First-principles data

According to ωB97M-V/SMD//B3LYP-D4, the sixth transition state in the aqueous cleavage of the Si-N bond of Si(NH2)3-N(SiH3)2 (a cluster model of silicon nitride) by HF with H3O⁺ (3 further explicit waters, etchant at 1 mol/L, its parts already together, associative path; at this point: Si-N breaks) has a Si–N(leaving group) Wiberg bond index of 0.20, an IAO atomic charge at the Si centre of 1.79 e and an intrinsic atomic orbital (IAO) charge of the departing nitrogen of -1.13 e.